Computed values

Calculations on CGe₃Si₄ [Amm2] (pressurized to 6 GPa) with r²SCAN yield a maximum distance from Si to its first-shell neighbors of 2.323 Å and a ΔV/V_0 of -5.436 %.